Q: What does r2SCAN give for the (-111) facet of Lu12Zr10GeSiO42 (space group P1) (remark: may be polar)?
A: The surface energy per unit area is 1.27 J/m^2.

Q: What does r²SCAN+rVV10 give for the (2-1-13) facet of (CO2)(TeF6) (space group R-3)?
A: The surface energy per unit area is 0.11 J/m^2.

Task: estimate the r2SCAN result for the (11-1) facet of Zn12Sn5Si7N24 (space group C2) (remark: may be polar).
Answer: surface energy per unit area 2.13 J/m^2

Q: What does r2SCAN give for the (0001) facet of Y9Hf10N20 (space group P-3m1)?
A: The surface energy per unit area is 0.37 J/m^2.

Task: estimate the r2SCAN result for the (013) facet of orthorhombic TiNiSi (spin polarization neglected).
Answer: surface energy per unit area 2.47 J/m^2

Task: estimate the r²SCAN+rVV10 result for the (12-30) facet of TlW3Te3 (space group P63/m).
Answer: surface energy per unit area 0.32 J/m^2

Q: What does r²SCAN+rVV10 give for the (001) facet of In2Ga4SeS5 (space group Cc)?
A: The surface energy per unit area is 0.13 J/m^2.

Q: What does r2SCAN give for the (0001) surface of Mg12Cu2Zn7 (space group P-3)?
A: The surface energy per unit area is 0.59 J/m^2.